Simulation summary

crystal	space group	theory	electronic DOS at the Fermi energy [per eV per atom]
tetragonal Nb5VMn4	P4/mmm, tetragonal	r²SCAN	0.46